Calculated properties

We ran r²SCAN on yavapaiite-type BaZr(PO₄)₂ and found that its ρ_calc is 3.85 g/cm³, its decomposition energy (negative if stable) is -13 meV atom⁻¹ and its E_coh is 6.18 eV/atom.
We ran r²SCAN on FeCu (space group #129) and found that its ρ_calc is 8.41 g/cm³, its E_coh is 4.16 eV/atom and its DOS(E_F) is 0.791 per eV per atom.
We ran r²SCAN on Ba₂LuHfHO₅ (space group #123) and found that its ρ_calc is 7.81 g/cm³ and its E_coh is 6.27 eV/atom.
When Ti₃Ni₂Zn (space group #227) is calculated with r²SCAN, the ρ_calc is 6.43 g/cm³, the decomposition energy (negative if stable) is 51 meV atom⁻¹, the E_coh is 4.44 eV/atom and the DOS(E_F) is 1.01 per eV per atom.
When Ba₅BeTa₂₄O₆₆ (space group #1) is calculated with r²SCAN, the ρ_calc is 7.88 g/cm³, the decomposition energy (negative if stable) is 28 meV atom⁻¹ and the E_coh is 7.24 eV/atom.
When ZnNi3O4 (space group Pm-3m) is calculated with r²SCAN+U, the ρ_calc is 6.83 g/cm³.
When rock-salt YN is calculated with r²SCAN, the ρ_calc is 5.83 g/cm³, the decomposition energy (negative if stable) is -334 meV atom⁻¹ and the E_coh is 6.41 eV/atom. In experiments on YN (Fm-3m), the density is 5.9 g/cm³ (cubic, theoretical (fully dense) density) and the cohesive energy is 1197 kJ/mol (heats of formation).
We ran r²SCAN on LaMoSbO₆ (space group #2) and found that its ρ_calc is 5.79 g/cm³, its decomposition energy (negative if stable) is 16 meV atom⁻¹ and its E_coh is 5.71 eV/atom.
We ran r²SCAN on NaLaTi₂O₆ (space group #155) and found that its ρ_calc is 5.10 g/cm³, its decomposition energy (negative if stable) is 24 meV atom⁻¹ and its E_coh is 6.45 eV/atom.
When Nb3Co2Au3 (space group P4mm) is calculated with r²SCAN, the ρ_calc is 12.89 g/cm³, the decomposition energy (negative if stable) is 41 meV atom⁻¹, the E_coh is 4.98 eV/atom and the DOS(E_F) is 0.69 per eV per atom.
When Pt₃AsTe₂ (space group #63) is calculated with r²SCAN, the ρ_calc is 12.02 g/cm³, the decomposition energy (negative if stable) is 199 meV atom⁻¹, the E_coh is 4.28 eV/atom and the DOS(E_F) is 0.52 per eV per atom.
We ran r²SCAN on LiAgRe₂O₈ (space group #82) and found that its ρ_calc is 6.41 g/cm³, its decomposition energy (negative if stable) is 41 meV atom⁻¹ and its E_coh is 5.19 eV/atom.
We ran r²SCAN on AgCu4ZnO8 (space group I-4m2) and found that its ρ_calc is 6.24 g/cm³, its decomposition energy (negative if stable) is 74 meV atom⁻¹, its E_coh is 3.70 eV/atom and its DOS(E_F) is 0.10 per eV per atom.
When Er3Si5 (space group P-62m) is calculated with r²SCAN, the ρ_calc is 7.04 g/cm³, the decomposition energy (negative if stable) is 10 meV atom⁻¹ and the DOS(E_F) is 0.31 per eV per atom.
When Y₃Cu₅ (space group #63) is calculated with LDA, the ρ_calc is 6.82 g/cm³, the decomposition energy (negative if stable) is 23 meV atom⁻¹ and the DOS(E_F) is 0.56 per eV per atom.
We ran r²SCAN+U on VMoO5 (space group P4/n) and found that its ρ_calc is 4.01 g/cm³.